DFT results

Q: What does HSE06 give for CoAlLi2O4 [P2/m]?
A: The calculated band gap is 4.43 eV.

Task: estimate the DD-r2SCANH+SOC result for ZrSrP2O8 [C2/m].
Answer: calculated band gap 8.01 eV

Q: What does HSE06 give for YAg2Zn2 [I4/mmm] (-2.4% biaxial strain in the (110) plane)?
A: The calculated band gap is 0.00 eV.

Q: What does r²SCAN give for Ag2BeGeTe3Se [P1]?
A: The calculated band gap is 0.69 eV.

Q: What does HISS give for CuSr2 [I4/mcm] (on the lattice of Sr2Au)?
A: The calculated band gap is 0.00 eV.

Task: estimate the rVV10 result for WHfSe2Te2 [P-6m2].
Answer: calculated band gap 0.00 eV

Task: estimate the HSE06 result for SrIn2O4 [Pnma] (+1.6% biaxial strain in the (001) plane).
Answer: calculated band gap 3.30 eV
Experiment gives unstrained SrIn2O4 (tunnel structure, Pnma) a band gap of 3.6 eV.

Q: What does HISS give for Pd10ZnCd [C2/m]?
A: The calculated band gap is 0.00 eV.